formula, symmetry, case, functional, remark, result, experimental value
tantalum vanadium niobium oxide TaVNb₂O₁₀, #6, -, vdW-DF2, doubtful: it relaxed to a cell whose proportions differ from the given one's by over 8%, reciprocal of the direction-averaged inverse hole effective mass 8.001 mₑ; alloy formation enthalpy from the Pmc21 parent compounds TaNbO₅ and VNbO₅ 3.711 meV per atom, -
hafnium titanium sulfide Hf₃TiS₈, #164, -, PBE, doubtful: it includes the strain energy of another functional's geometry, alloy formation enthalpy from the P-3m1 parent compounds HfS₂ and TiS₂ 11.99 meV per atom, -
ScZnAlO4, R3m, -, SevenNet-0 (machine-learned potential), -, cell volume per atom 11.1 Å^3/atom, -
wurtzite gallium mononitride, #186, "(10-10)-oriented surface, 13.8 Å thick", r2SCAN, doubtful: it includes the strain energy of another functional's geometry, γ_surf 2.03 J/m^2, -
aluminum gallium nitride AlGaN₂, #29, "(100)-oriented surface, 13.7 Å thick", HSE06@PBE, -, EA 3.18 eV, -
ScInAl2O6, R3, -, LDA, doubtful: it includes the strain energy of another functional's geometry, formation energy from the elements -3.10 eV atom⁻¹, -
Li2PtGa, F-43m, -, PBEsol, -, electronic density of states near the Fermi level (within about 0.2 eV) 0.338 states/eV per atom; mean Fermi speed 8.668 10⁵ m/s, -
Zn5SSe2Te2, Cm, "neutral Se-on-Te antisite (site 1 of 2), 30-atom cell", HSE06@PBE, -, computed maximum gap around the Fermi energy 1.333 eV; computed energy of the lowest unoccupied state relative to the highest occupied state 1.333 eV, -
aluminum indium phosphide Al₃InP₄, #215, -, WC, doubtful: it includes the strain energy of another functional's geometry, alloy formation enthalpy from the F-43m parent compounds InP and AlP 8.826 meV per atom, -
Li2O, Fm-3m, "(111) surface, 10.7 Å film", PBE+D3, -, computed band gap 3.31 eV, bulk Li2O (Fm-3m): band gap 8.0 eV (single crystal)
Nb₄CN, #11, "Hf substitutional on Nb (Hf_Nb) (next to 3 C), doped with 6.25% hafnium", PBEsol, -, electronic density of states near the Fermi level (within about 0.4 eV) 0.447 states/eV per atom, -
dititanium carbide (Ti₂C), #227, -, r2SCAN, -, electronic density of states near the Fermi level (within about 0.4 eV) 0.489 states/eV per atom, -